Experimentally, Ni2FeGa (orthorhombic martensite) has a saturation moment per atom of 0.792 μB (5 K). Calculations on L21 Ni2FeGa with r2SCAN+SOC yield a spin magnetisation of 0.96 T.
Calculations on trigonal BaMnUO6 (P312, No. 149) with r2SCAN+SOC yield a spin magnetisation of 0.25 T.
Calculations on cubic TiCo4Pt (F-43m, No. 216) with r2SCAN+SOC yield a spin magnetisation of 1.02 T.
Calculations on TaFe4Ni (F-43m) with r2SCAN+SOC yield a spin magnetisation of 1.42 T.
With r2SCAN+SOC, we obtain for Ru2FeSi (Fm-3m) a spin magnetisation of 0.94 T.
As measured, Co2CrAl (Fm-3m) has a saturation moment per atom of 0.325 μB (approximate value, sample possibly site-disordered). With r2SCAN+SOC, we obtain for Co2CrAl (Fm-3m) a spin magnetisation of 0.77 T.
As measured, MnAl (phase not stated) has a saturation magnetisation of 0.704 T. Calculations on orthorhombic MnAl (Pnma, No. 62) with r2SCAN+SOC yield a spin magnetisation of 1.30 T.
Calculations on Sc2FePd (P4/mmm) with r2SCAN+SOC yield a spin magnetisation of 0.19 T.
With r2SCAN+SOC, we obtain for cubic CuMn5Te8 (F-43m, No. 216) a spin magnetisation of 0.63 T.
Calculations on Mn5GaSe8 (F-43m) with r2SCAN+SOC yield a spin magnetisation of 0.45 T.
With r2SCAN+SOC, we obtain for cubic MgNi7 (Fm-3m, No. 225) a spin magnetisation of 0.56 T.
Calculations on GdY2N3 (P-3m1) with r2SCAN+SOC yield a spin magnetisation of 0.91 T.